Computed values

## ZnAl2O4 spinel in Fd-3m, neutral Zn vacancy, 28-atom cell
PBEsol+D3(BJ) results
net spin magnetisation per cell: 2 Bohr magnetons
largest local spin magnetic moment μ_spin: 0.451 Bohr magnetons